## Mg3HfIr4 (space group Im-3m), (211)-oriented surface
DFT (r2SCAN) results
E_surf: 2.37 J m⁻²

## Pr2Cu7Al3 (space group P2/m), (100)-oriented surface
DFT (r2SCAN) results
E_surf: 1.53 J m⁻²

## SrIr4B4 (space group P42/n), (110)-oriented surface
DFT (r2SCAN) results
E_surf: 1.58 J m⁻²

## Bi4TeSe2 (space group R-3m), (10-17) surface
r²SCAN+D4 results
E_surf: 0.46 J m⁻²

## potassium molybdate(VI) (K2MoO4) (space group C2/m), (20-1)-oriented surface
DFT (r2SCAN) results
E_surf: 0.25 J m⁻²

## ZrTi2O (space group Cc), (100)-oriented surface
DFT (r2SCAN) results
E_surf: 2.02 J m⁻²

## Ba2GeP2 (space group P21/c), (110)-oriented surface
DFT (r2SCAN) results
E_surf: 0.55 J m⁻²

## Zr6RuBi2 (space group P-62m), (10-10)-oriented surface
DFT (r2SCAN) results
E_surf: 1.25 J m⁻²

## Zr3TaCo8 (space group R3m), (10-17) surface
DFT (r2SCAN) results
E_surf: 2.43 J m⁻²

## Ni5B3 (space group I4/mcm), (114)-oriented surface, non-spin-polarized
DFT (r2SCAN) results
E_surf: 2.31 J m⁻²

## Hf3GaO (space group Cmcm), (130) surface
DFT (r2SCAN) results
E_surf: 1.60 J m⁻²

## ordered MgTe0.25S0.75 (space group Pm-3m), (210)-oriented surface
DFT (r2SCAN) results
E_surf: 0.40 J m⁻²

## tetragonal yttrium pyrogermanate, (001)-oriented surface
DFT (r2SCAN) results
E_surf: 1.16 J m⁻²

## KBaCu2Te4 (space group I4mm), (114)-oriented surface
r²SCAN+rVV10 results
E_surf: 0.45 J m⁻²

## ordered CdSnAs1.5P0.5 (space group C2), (310)-oriented surface
DFT (r2SCAN) results
E_surf: 0.64 J m⁻²

## Ta5Ge3 (space group I4/mcm), (101)-oriented surface
DFT (r2SCAN) results
E_surf: 1.91 J m⁻²

## Zr6RhBi2 (space group P-62m), (10-10) surface
DFT (r2SCAN) results
E_surf: 1.37 J m⁻²

## Hf2Ge (space group I4/mcm), (211)-oriented surface
DFT (r2SCAN) results
E_surf: 2.07 J m⁻²

## ScNi4In (space group F-43m), (331)-oriented surface, non-spin-polarized
DFT (r2SCAN) results
E_surf: 1.98 J m⁻²

## mu-Nb6Fe7 (space group R-3m), (0001)-oriented surface
DFT (r2SCAN) results
E_surf: 2.68 J m⁻²

## Pd6Si (space group Cmcm), (001)-oriented surface
DFT (r2SCAN) results
E_surf: 1.56 J m⁻²

## C14 TiZn2, (0001)-oriented surface
DFT (r2SCAN) results
E_surf: 1.76 J m⁻²

## Tl2In (space group Cmmm), (131) surface
DFT (r2SCAN) results
E_surf: 0.34 J m⁻²

## Cu2MgIn2S5 (space group Cm), (100) surface
r²SCAN+rVV10 results
remark: may be polar
E_surf: 0.81 J m⁻²

## RbAuS3 (space group C2/c), (010)-oriented surface
DFT (r2SCAN) results
E_surf: 0.10 J m⁻²

## RbCu2VS4 (space group Ama2), (010)-oriented surface
DFT (r2SCAN) results
E_surf: 0.15 J m⁻²

## Ti2SnO6 (space group P-31m), (10-11)-oriented surface
r²SCAN+rVV10 results
E_surf: 1.18 J m⁻²

## natrochalcite-type NaNi2H3S2O10, (001)-oriented surface
r²SCAN+U results
remark: may be polar
E_surf: 1.76 J m⁻²

## ScWC2 (space group R-3m), (10-14)-oriented surface
DFT (r2SCAN) results
E_surf: 1.33 J m⁻²

## Ba11Mg8Bi14 (space group C2/m), (100)-oriented surface
DFT (r2SCAN) results
remark: perhaps lowered by a distortion
E_surf: 0.48 J m⁻²

## Hg8In (space group C2/m), (100)-oriented surface
r²SCAN+rVV10 results
E_surf: 0.43 J m⁻²

## SrBON (space group R-3c), (11-20)-oriented surface
DFT (r2SCAN) results
E_surf: 1.12 J m⁻²